Computed values

HSE06 predicts that Ba<sub>Hf</sub> in monoclinic HfO<sub>2</sub> (net spin 1 μB at charge +1 and 0 μB at charge 0) (remark: the host also self-traps holes; from an extrapolated curve; such barriers missed their lab check, and real ones can be far lower) has a classical capture barrier from the configuration-coordinate curves (hole capture at charge 0) of 0.03 eV and a Marcus capture barrier (hole capture at charge 0) of 0.05 eV.